Calculated properties

* Ag$_3$AsO$_4$ (trisilver arsenate) [#218], Ga dopant on an As site ($\mathrm{Ga_{As}}$), 1 out of 4: MS1 density of states within about 0.4 eV of the Fermi level 0.428 states/eV per atom
* La$_6$SbTe$_3$S$_2$ [#12]: DFT-HSE06 density of states within about 0.4 eV of the Fermi level 0.399 states/eV per atom
* Ca6PdAu5 [C2/m], Ba substituting for Ca (next to 6 Au and 2 Pd), 1 in 18: DFT-PBEsol density of states within about 0.4 eV of the Fermi level 0.554 states/eV per atom
* Sr$_2$CaPd$_3$Sb$_4$ [#115], neutral missing Sb atom ($\mathrm{V_{Sb}}$) (site 3 of 3), 30-atom supercell: DFT-PBEsol density of states within about 0.4 eV of the Fermi level 0.441 states/eV per atom
* Pd$_5$Ag$_2$Te [#107]: BEEF-vdW density of states within about 0.4 eV of the Fermi level 0.458 states/eV per atom
* WC-type tantalum(III) nitride: HISS density of states within about 0.4 eV of the Fermi level 0.018 states/eV per atom
* YPtSi [#62]: rev-vdW-DF2 density of states within about 0.4 eV of the Fermi level 0.414 states/eV per atom
* alpha-titanium(II) oxide: DFT-PBEsol (remark: doubtful: the average over energy may be far from the value at the Fermi level itself, and can even change the other way) density of states within about 0.4 eV of the Fermi level 0.434 states/eV per atom